{"compound": "phenol adsorbed on bare NiSi(010), in the setting Pnma, whose b is the shortest axis", "system": "intact molecule, surface coverage 0.89 nm^-2", "method": "r2SCAN+rVV10", "remark": "the thin slab distorts; the surface is metastable, as it has a lower form", "total Bader charge summed over the adsorbate atoms, net of nuclear charge [e]": -1.30, "adsorbate-induced work function change [eV]": -1.02}
{"compound": "F adatom on Mo(110) already carrying 7.1 C atoms/nm²", "system": "supercell area of 1.12 nm²", "method": "rev-vdW-DF2", "remark": "the surface itself rearranges; the layer has a lower arrangement that the search missed; the search may have missed a lower arrangement of the layer; may include a further rebuilding of the surface", "q_Bader(ads) [e]": -0.59, "change in work function due to adsorption [eV]": 0.60, "top harmonic vibrational frequency of the adsorbed species [1/cm]": 593}
{"compound": "cyclo-C(CCO)CCHCHCH adsorption structure on Rh(211)", "method": "rev-vdW-DF2", "q_Bader(ads) [e]": -0.80, "work function shift on adsorption at 1 adsorbate per 1.07 nm² [eV]": -0.22, "top harmonic vibrational frequency of the adsorbed species [1/cm]": 3090}
{"compound": "CH₂CC adsorbed at the Si-terminated (011) face of MnP-structured RhSi, with axes b < a < c", "method": "rev-vdW-DF2", "q_Bader(ads) [e]": -1.66, "work function shift on adsorption at 1 adsorbate per 1.58 nm² [eV]": -0.14, "top harmonic vibrational frequency of the adsorbed species [1/cm]": 3130}
{"compound": "TiCpCl2 adsorbed on Si-terminated C54-TiSi2(111)", "method": "rev-vdW-DF2", "q_Bader(ads) [e]": -0.03, "work function shift on adsorption at 1 adsorbate per 1.36 nm² [eV]": -0.31, "top harmonic vibrational frequency of the adsorbed species [1/cm]": 3165}
{"compound": "HfCl4 adsorbed on bare RuAl(110)", "system": "coverage 1.00 per nm², intact", "method": "r2SCAN+rVV10", "remark": "at best metastable, as a reacted form is lower in r2SCAN+rVV10", "total Bader charge summed over the adsorbate atoms, net of nuclear charge [e]": -0.70, "adsorbate-induced work function change [eV]": -0.01}
{"compound": "Ni(CH3N(CH3)CH2C(CH3)O)(dmap) adsorbed on Si-terminated NiSi2(111)", "system": "dmap: 1-dimethylamino-2-propoxide", "method": "rev-vdW-DF2", "q_Bader(ads) [e]": -1.47, "work function shift on adsorption at 1 adsorbate per 1.54 nm² [eV]": -1.23, "top harmonic vibrational frequency of the adsorbed species [1/cm]": 3082}
{"compound": "CHCHC adsorbed on the (010) surface of ScSi with mixed Sc/Si termination (lattice parameters c < a < b)", "method": "rev-vdW-DF2", "q_Bader(ads) [e]": -2.21, "work function shift on adsorption at 1 adsorbate per 1.16 nm² [eV]": 0.32, "top harmonic vibrational frequency of the adsorbed species [1/cm]": 2933}
{"compound": "trifluoroacetylacetone (enol) adsorbed on fluorinated monoclinic HfO2(-111), with 18.3 F per nm²", "system": "intact molecule, surface coverage 0.76 nm^-2", "method": "r2SCAN+rVV10", "remark": "the surface is metastable, as it has a lower form; a bond of the surface opens", "total Bader charge summed over the adsorbate atoms, net of nuclear charge [e]": 0.15, "vacuum level shift upon adsorption [eV]": -1.38}
{"compound": "AlMe3 adsorbed on amorphous Ta2O5 with 4.7 OH per nm²", "system": "intact molecule, surface coverage 0.79 nm^-2", "method": "r2SCAN+rVV10", "remark": "one small patch, and a learned potential made the glass; the surface is metastable, as it has a lower form", "total Bader charge summed over the adsorbate atoms, net of nuclear charge [e]": 0.08, "vacuum level shift upon adsorption [eV]": 0.98}
{"compound": "SiCl₄ on 4H-SiC(0001) terminated by one H atom per surface Si atom", "system": "intact molecule, surface coverage 1.02 nm^-2", "method": "r2SCAN+rVV10", "total Bader charge summed over the adsorbate atoms, net of nuclear charge [e]": -0.01, "vacuum level shift upon adsorption [eV]": -0.03}
{"compound": "NO(ads) on TiN(111) with oxygen termination (1 ML, next nitrogen sites) and an H:O ratio of 1:3 in the terminating layer, H being bound to O", "system": "intact molecule, surface coverage 1.08 nm^-2", "method": "r2SCAN+rVV10", "remark": "an idealized termination; a bond of the surface opens", "total Bader charge summed over the adsorbate atoms, net of nuclear charge [e]": -1.55, "adsorbate-induced work function change [eV]": 0.51, "absolute Hirshfeld spin moment of the adsorbate [μB]": 0.00}
{"compound": "BF₃ adsorbed on the clean p(2×2) Si₀.₅Ge₀.₅(100) surface with buckled dimers", "system": "intact molecule, surface coverage 0.82 nm^-2", "method": "r2SCAN+rVV10", "remark": "one random arrangement of the alloy; at best metastable, as a reacted form is lower in r2SCAN+rVV10", "total Bader charge summed over the adsorbate atoms, net of nuclear charge [e]": -0.08, "vacuum level shift upon adsorption [eV]": 0.08}
{"compound": "Me-amd adsorbed on Co/Si-terminated CoSi(100)", "system": "Me-amd: N,N'-dimethylacetamidinate", "method": "rev-vdW-DF2", "q_Bader(ads) [e]": -0.65, "work function shift on adsorption at 1 adsorbate per 1.17 nm² [eV]": -1.08, "top harmonic vibrational frequency of the adsorbed species [1/cm]": 3075}
{"compound": "Ru(C2H5)Cp(CO)2 adsorbed on Ru(0001) precovered with 5.0 O per nm²", "system": "supercell area of 1.59 nm²", "method": "rev-vdW-DF2", "q_Bader(ads) [e]": -0.48, "change in work function due to adsorption [eV]": -0.95, "top harmonic vibrational frequency of the adsorbed species [1/cm]": 3164}
{"compound": "RuCp2 adsorbed on β-Si3N4(0001) with 6.0 F and 6.0 NH per nm²", "system": "intact molecule, surface coverage 0.67 nm^-2", "method": "r2SCAN+rVV10", "total Bader charge summed over the adsorbate atoms, net of nuclear charge [e]": 0.04, "vacuum level shift upon adsorption [eV]": -0.17}
{"compound": "Al(C2H5)3Cl adsorbed on Al-terminated Al3Ti(110)", "method": "rev-vdW-DF2", "q_Bader(ads) [e]": -0.91, "work function shift on adsorption at 1 adsorbate per 1.4 nm² [eV]": 0.30, "top harmonic vibrational frequency of the adsorbed species [1/cm]": 2999}
{"compound": "SiCl2SiCl3 adsorbed on Si-terminated NbSi2(10-12)", "method": "rev-vdW-DF2", "q_Bader(ads) [e]": -0.48, "work function shift on adsorption at 1 adsorbate per 1.53 nm² [eV]": 0.39, "top harmonic vibrational frequency of the adsorbed species [1/cm]": 564}
{"compound": "Cl₂/α-Al₂O₃(0001) (clean surface)", "system": "intact molecule, surface coverage 0.73 nm^-2", "method": "r2SCAN+rVV10", "remark": "at best metastable, as a reacted form is lower in r2SCAN+rVV10", "total Bader charge summed over the adsorbate atoms, net of nuclear charge [e]": -0.17, "vacuum level shift upon adsorption [eV]": 0.01}
{"compound": "butanal adsorbed on bare α-MoO3(010)", "system": "intact molecule, surface coverage 0.77 nm^-2", "method": "r2SCAN+rVV10", "total Bader charge summed over the adsorbate atoms, net of nuclear charge [e]": 0.04, "vacuum level shift upon adsorption [eV]": -0.84}
{"compound": "clean beta-phase Mo₂N(001) substrate after CF₂ adsorption", "system": "intact molecule, surface coverage 0.69 nm^-2", "method": "r2SCAN+rVV10", "remark": "the surface is metastable, as it has a lower form; at best metastable, as a reacted form is lower in r2SCAN+rVV10; a bond of the surface opens", "total Bader charge summed over the adsorbate atoms, net of nuclear charge [e]": -0.89, "adsorbate-induced work function change [eV]": 0.26}
{"compound": "toluene adsorbed on α-cristobalite SiO2(101) with 4.9 single silanols per nm²", "system": "coverage 0.61 per nm², intact", "method": "r2SCAN+rVV10", "total Bader charge summed over the adsorbate atoms, net of nuclear charge [e]": 0.05, "vacuum level shift upon adsorption [eV]": -0.20}
{"compound": "SiMe2(NMe2)2 adsorbed on Ir(111), with a quarter layer of O in fcc hollows (2×2)", "system": "intact molecule, surface coverage 0.98 nm^-2", "method": "r2SCAN+rVV10", "total Bader charge summed over the adsorbate atoms, net of nuclear charge [e]": 0.46, "adsorbate-induced work function change [eV]": -1.80}
{"compound": "adsorbed SiHOH on Si-terminated Mo₃Si(110)", "method": "rev-vdW-DF2", "remark": "some starts fell apart, so it may be short-lived", "q_Bader(ads) [e]": -0.16, "work function shift on adsorption at 1 adsorbate per 1.35 nm² [eV]": -0.18, "top harmonic vibrational frequency of the adsorbed species [1/cm]": 3710}